formula; symmetry; case; theory; result
wurtzite AlN; P63mc; La on Al's site; r²SCAN; "distance from the La atom to its nearest neighbour, N (charge +1) 2.24 Å; displacement of the La atom from the lattice site (charge +1) 0.18 Å"
monoclinic ordered Sc0.125Al0.875N; #8; lanthanum at the aluminum position, ordered compound, not a random alloy, Wyckoff site 2a, 4 × N at d_avg = 1.91 Å; r²SCAN; "distance from the La atom to its nearest neighbour, N (charge +1) 2.27 Å; displacement of the La atom from the lattice site (charge +1) 0.18 Å; distance from the La atom to its nearest neighbour, N (charge 0) 2.30 Å; displacement of the La atom from the lattice site (charge 0) 0.02 Å; distance from the La atom to its nearest neighbour, N (charge -1) 2.29 Å; displacement of the La atom from the lattice site (charge -1) 0.15 Å"